| Formula | Symmetry | Theory | Result |
|---|---|---|---|
| hexagonal Ta$_2$V$_3$Pt | No. 194 | r2SCAN meta-GGA | unscreened free-electron (Drude) plasma energy 3.17 eV; lowest bare plasma energy over all polarisations 2.79 eV; first (lowest) plasmon energy 8.76 eV; α$_s$ (opaque sample) 38 %; daylight transmittance of a 10 nm film 15 %; spectral width of the hyperbolic regime 0.00 eV |
| monoclinic PdSc$_6$Se$_3$S$_2$ | No. 12 | r2SCAN meta-GGA | unscreened free-electron (Drude) plasma energy 2.58 eV; lowest bare plasma energy over all polarisations 1.99 eV; first (lowest) plasmon energy 17.88 eV; negative of the ratio of the real to the imaginary part of the permittivity at 633 nm 0.52; α$_s$ (opaque sample) 48 %; daylight transmittance of a 10 nm film 57 % |
| tetragonal AuGeP$_2$ | No. 122 | r2SCAN meta-GGA | unscreened free-electron (Drude) plasma energy 3.92 eV; first (lowest) plasmon energy 17.44 eV; α$_s$ (opaque sample) 54 %; daylight transmittance of a 10 nm film 46 %; spectral width of the hyperbolic regime 0.00 eV; average interband dielectric loss factor ε″ over the 800–2500 nm band 15 |
| tetragonal Mg$_2$PdAgAu$_4$ | No. 123 | r2SCAN meta-GGA | unscreened free-electron (Drude) plasma energy 7.47 eV; lowest bare plasma energy over all polarisations 7.19 eV; negative of the ratio of the real to the imaginary part of the permittivity at 633 nm 1.3; α$_s$ (opaque sample) 24 %; daylight transmittance of a 10 nm film 38 %; spectral width of the hyperbolic regime 0.00 eV |
| hexagonal Ag$_6$InSb | No. 187 | r2SCAN meta-GGA | unscreened free-electron (Drude) plasma energy 5.55 eV; lowest bare plasma energy over all polarisations 5.40 eV; first (lowest) plasmon energy 10.44 eV; negative of the ratio of the real to the imaginary part of the permittivity at 633 nm 1.2; α$_s$ (opaque sample) 27 %; daylight transmittance of a 10 nm film 29 % |
| Ba2Pd4ZnSn3 | P-4m2 | r2SCAN meta-GGA | unscreened free-electron (Drude) plasma energy 4.11 eV; lowest bare plasma energy over all polarisations 3.16 eV; first (lowest) plasmon energy 11.16 eV; negative of the ratio of the real to the imaginary part of the permittivity at 633 nm 0.61; α$_s$ (opaque sample) 37 %; daylight transmittance of a 10 nm film 43 % |
| monoclinic Ca$_4$Pd$_2$Au$_5$ | No. 10 | r2SCAN meta-GGA | unscreened free-electron (Drude) plasma energy 4.77 eV; lowest bare plasma energy over all polarisations 4.24 eV; first (lowest) plasmon energy 10.00 eV; negative of the ratio of the real to the imaginary part of the permittivity at 633 nm 0.39; α$_s$ (opaque sample) 41 %; daylight transmittance of a 10 nm film 39 % |
| tetragonal Ti$_2$AuIn | No. 123 | r2SCAN meta-GGA | unscreened free-electron (Drude) plasma energy 4.66 eV; lowest bare plasma energy over all polarisations 3.57 eV; first (lowest) plasmon energy 13.04 eV; α$_s$ (opaque sample) 46 %; daylight transmittance of a 10 nm film 30 %; spectral width of the hyperbolic regime 0.00 eV |